DFT results

* Ga₄AlAs₃Sb₂ (space group Imm2), (100) in-plane biaxial strain of +1.5%, no out-of-plane cell relaxation: HSE06 calculated minimum direct energy gap 0.740 eV, energy relative to the unstrained structure 5.384 meV per atom, mean biaxial stress (tension positive) 2.399 GPa
* Sb3Al2P4As (space group R3m): HSE06 calculated bandgap 0.0 eV
* KRb₃Li₄Te₄ (space group I4mm), (001)-plane biaxial strain: -0.5%: LDA hole conductivity effective mass (directional harmonic mean) 0.687 m₀
* Ag₅PO₄F₂ (space group Amm2), [100] axis strained uniaxially by -3%: HSE06 calculated bandgap 1.6 eV